When a (100)-oriented VZn<sub>2</sub>AcN<sub>4</sub> surface in I-42m, No. 121 (10.7 Å film) is calculated with PBEsol, the surface energy is 1.28 J/m². We ran HSE06 on a (10-11)-oriented In<sub>4</sub>Rh<sub>3</sub> surface in R-3m, No. 166 (11.5 Å film) and found that its work function is 4.09 eV.